{"compound": "SnC3Si12", "space_group": "Fmm2", "method": "PET-MAD-S 1.6 (machine-learned potential)", "bulk modulus B_0 [GPa]": 109}
{"compound": "CsSrSbBr6", "space_group": "P312", "system": "neutral V_Br defect, simulation box of 27 atoms", "method": "SOGGA", "cell spin magnetic moment [μB]": 0.999, "maximum spin magnetic moment on a single atom [μB]": 0.327}
{"compound": "NbW3Mo2", "space_group": "Imma", "system": "(110) facet, film 6.1 angstroms in thickness", "method": "DFT (PBEsol)", "electron work function [eV]": 4.00}
{"compound": "Pt2Pd3Zn2", "space_group": "C2/m", "system": "(100) surface, 8.7 Å film", "method": "mBEEF", "remark": "doubtful: it includes the strain energy of another functional's geometry", "γ_surf [J/m^2]": 1.61}
{"compound": "ordered Mg1.5Zn1.5La", "space_group": "R3m", "method": "DFT (PBEsol)", "remark": "without LO-TO splitting", "top zone-centre optical mode [cm⁻¹]": 238}
{"compound": "HfZr2N3", "space_group": "P-6m2", "method": "hybrid DFT (HSE06)", "DOS within ~0.4 eV of E_F [states/eV per atom]": 0.190}
{"compound": "ZnIn2Se3S", "space_group": "Cm", "method": "B1WC", "calculated band-gap energy [eV]": 1.85}
{"compound": "Co2AuSi4", "space_group": "R-3m", "system": "Ga_Si defect (10-fold site), on 1 of 16 sublattice sites", "method": "DFT (r2SCAN)", "substitutional energy [eV]": 0.81}
{"compound": "BaYBi", "space_group": "I4/mmm", "method": "DFT (PBEsol)", "DOS within ~0.2 eV of E_F [states/eV per atom]": 1.459}
{"compound": "La3Rh2PtSn3", "space_group": "P31m", "system": "neutral Pt-on-Rh antisite, 27-atom cell", "method": "BEEF-vdW", "DOS within ~0.4 eV of E_F [states/eV per atom]": 0.504}
{"compound": "CdZn2STeSe", "space_group": "Cm", "method": "vdW-DF-C09", "volume per atom [Å3/atom]": 25.6}
{"compound": "YPt2Al", "space_group": "R-3m", "method": "DFT (PBEsol)", "heat of formation [eV atom⁻¹]": -1.09}
{"compound": "La5AgZn4", "system": "(110)-oriented film, ca. 8 Å thick, outermost silver exchanged for lithium", "method": "hybrid DFT (HSE06)", "electron work function [eV]": 3.07}
{"compound": "Ga4Al2PAs5", "space_group": "P1", "system": "neutral H_i defect, simulation box of 24 atoms", "method": "PBEsol+D3(BJ)", "calculated width of the largest electronic gap close to E_F [eV]": 0.771, "calculated occupied-unoccupied gap [eV]": 0.000}
{"compound": "NbMoWSSe5", "space_group": "Cm", "method": "GFN1-xTB (tight binding)", "volume per atom [Å3/atom]": 18.1}
{"compound": "TiTaNb2C3", "space_group": "R3m", "system": "(11-20) facet, film 4.7 angstroms in thickness", "method": "DFT (PBEsol)", "electron work function [eV]": 3.81}
{"compound": "BaPt2CuGa4", "space_group": "R-3m", "system": "(10-10) facet, film 3.7 angstroms in thickness", "method": "hybrid DFT (HSE06)", "calculated band-gap energy [eV]": 0.00}
{"compound": "ZrSn4S2Se8", "space_group": "P3m1", "system": "neutral V_Se defect (site 1 of 8), 45-atom supercell, referenced to the pure elements", "method": "vdW-DF2", "remark": "doubtful: it includes the strain energy of another functional's geometry", "formation energy [eV]": 0.41}
{"compound": "HfNb2VC4", "space_group": "I4/mmm", "method": "DFT (PBEsol)", "bulk modulus B_0 [GPa]": 298}
{"compound": "KRhSe2", "space_group": "R-3m", "method": "PET-MAD-S 1.6 (machine-learned potential)", "bulk modulus B_0 [GPa]": 58}
{"compound": "ZrS2", "space_group": "Fd-3m", "method": "GFN1-xTB (tight binding)", "Hill shear modulus [GPa]": 13.73, "VRH Young's modulus [GPa]": 35.02, "elastic stiffness coefficient c11 [GPa]": 36.28, "elastic stiffness coefficient c12 [GPa]": 20.87, "elastic stiffness coefficient c44 [GPa]": 20.20, "ν_VRH": 0.276}
{"compound": "NbV2W3Mo6", "space_group": "Cmmm", "system": "(010) facet, film 4.7 angstroms in thickness", "method": "DFT (PBEsol)", "electron work function [eV]": 4.09}
{"compound": "VSn", "space_group": "I4/mmm", "system": "(001) surface, 22.3 Å film", "method": "DFT (r2SCAN)", "DOS within ~0.2 eV of E_F [states/eV per atom]": 0.628}
{"compound": "Fr2Pd3Te4", "space_group": "Fmmm", "method": "MS0", "electron effective mass m* [m_0]": 0.64}
{"compound": "Co2CuAl3", "space_group": "P4/mmm", "system": "(110) facet, film 6.0 angstroms in thickness", "method": "MACE-MPA-0 (machine-learned potential)", "γ_surf [J/m^2]": 1.69}
{"compound": "AuAlS2", "space_group": "C2/c", "method": "rev-vdW-DF2", "electron effective mass m* [m_0]": 0.30}
{"compound": "Cs2CdGeS4", "space_group": "I-4", "method": "DFT (PBEsol)", "heat of formation [eV atom⁻¹]": -0.88}
{"compound": "Mn3Co3Si2", "space_group": "R3m", "method": "DFT (PBEsol)", "remark": "doubtful: the cells may be in different spin or electronic states, so their differences needn't come from the stated change", "total magnetic moment per atom [μB/atom]": 1.00}
{"compound": "scheelite-type CaWO4", "lab value": "C44 = 33.5 GPa (tetragonal, single crystal, 298 K), Poisson's ratio = 0.299 (tetragonal, 293 K, Hill average of measured adiabatic single-crystal elastic constants), longitudinal speed of sound = 4.553 km/s (tetragonal, 295 K, Hill average of single-crystal elastic constants), transverse speed of sound = 2.465 km/s (tetragonal, 295 K, Hill average of measured adiabatic single-crystal elastic constants), Debye temperature = 355 K", "method": "MACE-MPA-0 (machine-learned potential)", "elastic stiffness coefficient c44 [GPa]": 14.42, "ν_VRH": 0.412, "longitudinal acoustic velocity (polycrystalline average) [km s⁻¹]": 3.850, "transverse elastic wave velocity in the polycrystal [km s⁻¹]": 1.487, "Debye temperature derived from elastic moduli [K]": 209.7}
{"compound": "ordered Zr0.5Ti0.5Te2", "space_group": "P2/m", "system": "neutral N_i defect, 48-atom supercell, referenced to the pure elements", "method": "DFT (r2SCAN)", "remark": "doubtful: it includes the strain energy of another functional's geometry", "formation energy [eV]": 0.16}
{"compound": "ZrTi3N", "space_group": "Pm-3m", "system": "neutral Ti_Zr defect, simulation box of 35 atoms", "method": "HSEsol", "DOS within ~0.4 eV of E_F [states/eV per atom]": 0.739}
{"compound": "tetragonal Cu3AsS4", "system": "Al_Cu defect (site 1 of 2), on 1 of 12 sublattice sites", "method": "DFT (r2SCAN)", "a-axis lattice constant [angstrom]": 5.311, "unit-cell parameter c [angstrom]": 10.55, "doped-site bond distance d_avg, averaged over the 4 nearest neighbours [angstrom]": 2.245, "ΔV_atom/V_atom [%]": 2.631}